YAB (YAl3(BO3)4) (R32), O vacancy, site 18f at 0.03 0.82 0.19
functional: HSE06 hybrid DFT
transition level ε(2+/0) measured from the VBM: 4.13 eV
transition level ε(2+/0) measured down from the CBM: 3.24 eV